{"formula": "InAl3P2Sb2(010) surface", "sg": "Cm, no. 8", "case": "10.6 Å film", "xc": "DFT-r2SCAN", "VBM depth below vacuum [eV]": 5.4}
{"formula": "Sb2Te3", "sg": "R-3m, no. 166", "case": "sheet, 1 layer", "xc": "DFT-HSE06", "VBM depth below vacuum [eV]": 5.1}